formula, space group, system, theory, result
VCrAs2, Pmn21, "double counting: fixed, kelvin: 600", "PBEsol+DMFT at 600 K with a fixed double counting, paramagnetic", "paramagnet's gap by DMFT 0.0 eV; mass enhancement by DMFT 1.6; electronic heat capacity coefficient γ by DMFT, per formula unit 12.0 mJ/(mol K²); paramagnet's largest lasting local moment along one axis by DMFT 0.7 μB; largest instantaneous local moment along one axis by DMFT 2.14 μB"
KBiClF7, C2/m, -, r²SCAN, net magnetic moment 0.00 μB per atom
FeVF8, P2_1, transition: Néel, "PBE force theorem, Monte Carlo", Néel temperature by the force theorem 402 K
NiPtCl6, R3, -, r2SCAN+rVV10, density 4.37 g/cm³; energy above competing phases -57 meV/atom; cohesive energy 3.25 eV/atom